Calculated properties

r2SCAN gives MnFe8 [I4/mmm] an average formation energy E_f for a vacancy set of 1.74 eV.

r2SCAN+rVV10 gives InPd2Sr [Pna21, No. 33] an average formation energy E_f for a vacancy set of 1.38 eV.